Calculated properties

With transition-state theory on rev-vdW-DF2//r2SCAN+rVV10, we obtain for the reaction benzotriazole → C6H4N3* + H* (by N-H scission, opening one of the surface's Si-O bonds) on methylated a-SiO2 (SiOCH model) with 2.8 Si-CH3 and 1.4 OH per nm² (A = 1.45 nm², P = 10 Pa) (remark: this method missed its lab check on sticking probabilities; one patch of a glass that a learned potential made; the product can fall back, so it assumes a further step that takes 1 s; the slab may have a lower form; with estimated vibrations) a log10 of the net rate per site in s⁻¹ at 150 °C, ignoring competing reactions of -26.2, a log10 of the net rate per site in s⁻¹ at 250 °C, ignoring competing reactions of -24.0, a log10 of the net rate per site in s⁻¹ at 350 °C, ignoring competing reactions of -22.6 and a log10 of the net rate per site in s⁻¹ at 450 °C, ignoring competing reactions of -21.5.